Simulation summary

Crystal & Space group & System & Theory & Result \\
\hline
(310) Y$_{5}$AgTe$_{4}$ surface & No. 87 & - & r²SCAN+rVV10 & work function 3.28 eV \\
Ti$_{3}$InO & No. 221 & - & r2SCAN & bulk modulus 138 GPa \\
ScSbSe3 & P21/m & - & r²SCAN+rVV10 & formation energy -1.09 eV per atom \\
Zr$_{4}$BeN$_{2}$ & No. 63 & neutral N vacancy, in the nitrogen-rich limit & r2SCAN & formation energy 4.53 eV \\
KCr3S5 & C2/m & - & r2SCAN & bulk modulus 58 GPa \\
Lu$_{3}$Ag$_{4}$Sn$_{4}$ & No. 71 & - & r2SCAN & formation energy -0.40 eV per atom \\
Ti$_{6}$In$_{2}$O & No. 225 & - & HSE06 & theoretical band gap 0.32 eV \\
CuIn$_{3}$Sb$_{2}$Te$_{2}$ & No. 115 & temperature: 300 & Boltzmann equation in the hybrid HSE06 & mean lattice thermal conductivity at 300 K by the Boltzmann equation in HSE06 6.93 W/(m K); lattice thermal conductivity in its worst direction at 300 K by the Boltzmann equation in HSE06 5.28 W/(m K); ratio of the best direction's lattice thermal conductivity to the worst's at 300 K by the Boltzmann equation in HSE06 1.47; mean width of the phonons, as a share of their frequency, at 300 K by the Boltzmann equation in HSE06 1.30 %; share of the lattice thermal conductivity that is tunnelling between modes at 300 K by the Boltzmann equation in HSE06 1.10 % \\
Zr3SiO8 & I-42m & interstitial He & r2SCAN & binding energy of one added He atom -1.45 eV; volume that one added He atom takes up 2.6 Å³; change of the cell's net moment with one He atom added 0.00 μB \\
Al$_{17}$O$_{21}$N$_{3}$ & No. 1 & Cd substitutional on Al & the study of a defect (r²SCAN, along one configuration coordinate) & width of the defect's emission band at half its height, at 300 K 0.76 eV; defect's Huang-Rhys factor 14.9 \\
Zn$_{2}$GaO$_{2}$N & No. 36 & - & r²SCAN+rVV10 & density 5.88 g/cm³; energy above competing phases 6 meV/atom; cohesive energy 4.14 eV/atom \\
TiNb$_{7}$Si$_{8}$O$_{32}$ & No. 121 & - & HSE06 & formation energy -2.72 eV per atom \\
Na$_{2}$Mo$_{3}$Te$_{3}$O$_{16}$ & No. 5 & - & r²SCAN+rVV10 & shear modulus 25 GPa; Young's modulus 64 GPa \\
Ag$_{2}$BeSiTe$_{4}$ & No. 121 & - & r²SCAN+rVV10 & density 5.70 g/cm³; energy above competing phases 66 meV/atom; cohesive energy 3.24 eV/atom \\
Ca$_{4}$Bi$_{2}$O & No. 139 & H interstitial defect & the study of a defect (r²SCAN+rVV10, against HSE06's band edges) & defect's formation energy in mid-gap, under the growth that favours it 1.27 eV \\
La3BiO2 & I4/mmm & - & r2SCAN & volume 23.9 Å³ per atom \\